We ran r²SCAN on r²SCAN+rVV10 geometries on a surface Ru atom (bonded to 6 Al and 4 Ru, and to C and O of the adsorbate; 0.1 Å above the adsorbate-free surface's top heavy atom; one of 3 alike) beside intact adsorbed Mo(CO)6 on clean RuAl(110) slab (adsorbed at an areal density of 1.00/nm²) (remark: at best metastable, as a reacted form is lower) and found that its ground-state Bader charge of Ru is -1.38 e, its Bader charge of Ru with the core hole (hole charge included) is -1.29 e and its difference between the highest and lowest initial-state Ru 3d5/2 shifts of like atoms is 0.14 eV.